First-principles data

## wurtzite gallium nitride, substitutional scandium on the gallium site adjacent to substitutional indium on the gallium site
r2SCAN meta-GGA results
ΔE relative to the closest pair (lowest found, q = 0, d = 4.5 Å): 0.00 eV

## diamond cubic silicon, substitutional germanium dopant adjacent to a substitutional germanium dopant
r2SCAN meta-GGA results
ΔE relative to the closest pair (lowest found, q = 0, d = 3.85 Å): 0.00 eV
ΔE relative to the closest pair (lowest found, q = 0, d = 4.52 Å): 0.00 eV
ΔE relative to the closest pair (lowest found, q = 0, d = 5.45 Å): 0.00 eV